r2SCAN+U+rVV10 gives SnCrNa2Br6 in P1 a hole mass (at 13° from b) of 2.2 m_e and a hole mass (at 14° from a) of 2.8 m_e.
r2SCAN+U gives MnNbVO6 in Cm a hole mass (along a) of 1.4 m_e and a hole mass (along b) of 10 m_e.
r2SCAN+rVV10 gives HoTmAg2Te4 in Cmm2 a hole mass (along c) of 0.35 m_e, a hole mass (along b) of 0.47 m_e and a hole mass (along a) of 0.48 m_e.
r2SCAN+rVV10 gives CH5ClNO3PZn in P2_1/c a hole mass (along a) of 3.8 m_e and a hole mass (normal to the ab plane) of 33 m_e.
r2SCAN+rVV10 predicts that C16H14ClNO in P2_1 has a hole mass (at 4° from a) of 9.9 m_e, a hole mass (along b) of 38 m_e and a hole mass (at 4° from the normal to the ab plane) of 46 m_e.
r2SCAN+U predicts that Mo2Cr2LaSr3O12 in Pm has a hole mass (along b) of 1.3 m_e, a hole mass (along a) of 1.6 m_e and a hole mass (along c) of 28 m_e.
DFT (r2SCAN) predicts that AgHg(SO4)2 in C2/m has a hole mass (normal to the bc plane) of 1.3 m_e, a hole mass (along c) of 3.8 m_e and a hole mass (along b) of 4.6 m_e.
DFT (r2SCAN) predicts that Co3Cs2S4 in Ibam has a hole mass (along a) of 1.2 m_e and a hole mass (along b) of 1.9 m_e.
r2SCAN+rVV10 predicts that C14H22N8O12 in P-1 has a hole mass (at 4° from b) of 20 m_e.
r2SCAN+rVV10 predicts that silicon dichloride in C2/c has a hole mass (at 3° from [101]) of 3.1 m_e and a hole mass (at 19° from [10−1]) of 37 m_e.
DFT (r2SCAN) gives barium selenite in P2_1/m a hole mass (at 23° from a) of 1.5 m_e, a hole mass (at 23° from the normal to the ab plane) of 2.0 m_e and a hole mass (along b) of 5.8 m_e.
r2SCAN+rVV10 gives Sb2Te5 in C2/m a hole mass (at 8° from c) of 0.21 m_e, a hole mass (along b) of 0.34 m_e and a hole mass (at 8° from the normal to the bc plane) of 2.1 m_e.
DFT (r2SCAN) gives MnCaOS in Cmc2_1 a hole mass (along c) of 1.5 m_e, a hole mass (along a) of 6.6 m_e and a hole mass (along b) of 11 m_e.
DFT (r2SCAN) predicts that CuLi2NaS2 in Ibam has a hole mass (along c) of 0.82 m_e, a hole mass (along b) of 2.1 m_e and a hole mass (along a) of 2.7 m_e.
r2SCAN+rVV10 gives UCs2Se3 in C2/m a hole mass (along a) of 7.4 m_e, a hole mass (along b) of 8.9 m_e and a hole mass (normal to the ab plane) of 21 m_e.
DFT (r2SCAN) gives BaLa2F8 in C2/m a hole mass (at 5° from a) of 0.85 m_e and a hole mass (at 5° from the normal to the ab plane) of 10 m_e.
r2SCAN+rVV10 gives C32H30CoN2O10 in P-1 a hole mass (at 4° from a) of 16 m_e.
DFT (r2SCAN) predicts that zircon-type yttrium orthovanadate has a hole mass (in the ab plane) of 3.5 m_e and a hole mass (along c) of 7.0 m_e.
r2SCAN+U+rVV10 gives In2VCl5 in Imm2 a hole mass (along c) of 0.73 m_e, a hole mass (along a) of 1.3 m_e and a hole mass (along b) of 1.9 m_e.
r2SCAN+rVV10 predicts that Mg7SBr12 in R-3 has a hole mass (in the ab plane) of 4.8 m_e and a hole mass (along c) of 7.3 m_e.
DFT (r2SCAN) predicts that NaPO3 in Pnma has a hole mass (along a) of 17 m_e and a hole mass (along b) of 18 m_e.
r2SCAN+U+rVV10 gives KScVCl6 in P-31c a hole mass (in the ab plane) of 41 m_e.
r2SCAN+U gives Fe2ScO2(BO3) in Pbam a hole mass (along c) of 2.0 m_e.
r2SCAN+U gives CrBiGeO5 in P-1 a hole mass (at 10° from [10−1]) of 4.8 m_e, a hole mass (at 20° from [1−11]) of 12 m_e and a hole mass (at 21° from the normal to the ac plane) of 37 m_e.